PET-MAD-S 1.6 (machine-learned potential) run on orthorhombic Ni3PdSr2Ge4 [C222, orthorhombic], arsenic-for-germanium substitution (As_{Ge}) (site 1 of 3), 1-in-12 replacement finished: substitution energy = -0.57 eV
r2SCAN run on orthorhombic CsI2Br (cesium bromodiiodide) [Pnma, orthorhombic], (010) face, film thickness 13.1 Å finished: calculated Eg^dir = 2.224 eV
HSE06 run on tetragonal Ni2TbB2C (100) surface [I4/mmm, tetragonal], film thickness 3.5 Å finished: vacuum work function = 4.26 eV
r2SCAN+SOC run on orthorhombic WZrGe [Pnma, orthorhombic] (remark: doubtful: it includes the strain energy of another functional's geometry) finished: E_f = -0.53 eV atom⁻¹